Simulation summary

When an O atom (neighbours Ga at 1.86 Å (which has 3 O), Zn at 1.95 Å (4 O), In at 2.16 Å (5 O); 2.8 Å from the defect) at an O vacancy holding two H (charge 0; as two H on metals; the missing O was bonded to 2 In, 1 Ga and 1 Zn; nearest metals Zn at 2.0 Å, Ga at 2.4 Å, In at 2.5 Å, In at 2.5 Å and Ga at 3.3 Å) in amorphous InGaZnO4 of low density (4.75 g/cm³) is calculated with r²SCAN ΔSCF (remark: not checked against measurements; a learned potential made the glass), the O 1s core-level shift (CLS) from the mean O binding energy in the pristine film is 0.02 eV.